First-principles data

Calculations on one impact of a neutral 25 eV Ar atom on Si(111), with one CH3 on each top Si atom (incident along the normal, aimed at a point 0.1 Å from the highest Si atom, on a line that passes 0.96 Å from H 2.3 Å above the top and 0.99 Å from H 2.3 Å above the top, slab at 0 K) with r²SCAN molecular dynamics (remark: one trajectory, not a mean) yield a kinetic energy of the atoms that stay (at the run's end, after 366 fs) of 4.41 eV, a gain in potential energy (at the run's end, after 366 fs) of 10.15 eV and an energy carried off by the damping that stands for the surrounding solid (at the run's end, after 366 fs) of 10.25 eV.